Calculated properties

SiHOC(CH3)(CHC(CH3)(O)) adsorbed on Si-terminated MnP-type RhSi(011) (axes b < a < c) was studied in rev-vdW-DF2, where its net Bader charge on the adsorbate equals -0.79 e, its work function change on adsorption (one adsorbate per 1.58 nm²) equals -0.12 eV and its highest harmonic wavenumber of the adsorbate equals 3065 cm-1.
Within r2SCAN, the H-C pair (H_i–C_Si) in β-Si3N4 (N↑ − N↓ equivalent to 1 μB at q = -2 and 0 μB at q = -3, higher-lying local minimum at q = -2) (remark: one charge is never the lowest (negative U); such energies were too low in their lab check) is found to have a vertical photoionization energy (electron release from charge -3) of 3.55 eV and a vertical emission energy if radiative (hole capture at charge -3) of 1.44 eV.
Within rev-vdW-DF2, O2* dissociation to 2 O* on Ir(111) (remark: not checked against measurements) is found to have a reaction energy (each species adsorbed separately) of -2.37 eV.
substitutional Si at the C site near the interface between SiO2 and the polar faces of 4H-SiC (C-terminated (000-1) 4H-SiC/SiO2 interface 2, site 0.4 Å from it on the 4H-SiC side, bonded to 4 Si) was studied in HISS (remark: one site in one model; a metastable level in HSE06; includes a wider rearrangement of the stack; not converged with the cell's size; the same calculation in HSE06 missed its lab check), where its transition level above valence band of 4H-SiC (-1/-2) equals 3.35 eV.